{"compound": "unsaturated bond on a Si atom bonded to three O atoms, close to the interface of SiO₂ on Si(110)", "system": "4.3 Å into the amorphous SiO2 from interface 2, total charge 0, reaction: Si-H + H′2 → Si-H′ + HH′", "method": "r²SCAN+rVV10", "remark": "one path at one site in one model; the same calculation in HSE06 missed its lab check", "forward activation energy [eV]": 2.41, "reverse barrier [eV]": 2.50, "reaction energy [eV]": -0.09}
{"compound": "near-interface O vacancy in the nitrided SiO₂/4H-SiC system on the polar (0001) and (000-1) faces", "system": "2.1 Å into the amorphous SiO2 from interface 1, the Si face, (0001), of 4H-SiC against nitrided SiO2, total charge 0, reaction: Si-Si + HF → Si-F + H-Si", "method": "HSE06 hybrid DFT", "remark": "one path at one site in one model; an end point may not be fully relaxed; not checked against measurements", "forward activation energy [eV]": 0.98, "reverse barrier [eV]": 3.32, "reaction energy [eV]": -2.34}
{"compound": "missing O atom near the interface of amorphous HfO₂ with amorphous SiO₂, atomistic model 2", "system": "1.2 Å into the amorphous SiO2 from interface 1, total charge 0, reaction: Si-Si + HF → Si-F + H-Si", "method": "r²SCAN+rVV10", "remark": "one path at one site in one model; an end point may not be fully relaxed; may include a change elsewhere in the stack; the reactants have a lower arrangement; not checked against measurements", "forward activation energy [eV]": 1.57}
{"compound": "missing O atom near the interface of a GeO₂ film on Ge(001)", "system": "1.9 Å into the amorphous GeO2 from interface 1, total charge +1, reaction: Ge-H-Ge → Ge-Ge + H on a nearby anion", "method": "HSE06 hybrid DFT", "remark": "one path at one site in one model; not checked against measurements", "forward activation energy [eV]": 1.59}
{"compound": "a regular O atom near the interface of Al2O3 on cation-terminated In0.5Ga0.5As(001)", "system": "1.0 Å into the amorphous Al2O3 from interface 1, the upper cation-terminated (001) face of In0.5Ga0.5As against Al2O3, total charge +1, reaction: H in a bond of the channel → H on the interface's O", "method": "HSE06 hybrid DFT", "remark": "one path at one site in one model; not checked against measurements", "forward activation energy [eV]": 0.35, "reverse barrier [eV]": 1.49, "reaction energy [eV]": -1.13}
{"compound": "a Si dangling bond (backed by three Si) near the interface of HfO2 on Si(001)", "system": "0.7 Å into the Si from interface 2, the lower (001) face of Si against HfO2, total charge 0, reaction: among the atoms of Si-H + HCl, a step that breaks Si-H, O-H and Hf-Cl and forms Si-Cl, Hf-Cl, Hf-H and H-H", "method": "r²SCAN+rVV10", "remark": "one path at one site in one model; a more direct path may be much lower; not checked against measurements", "forward activation energy [eV]": 1.49, "reverse barrier [eV]": 1.64}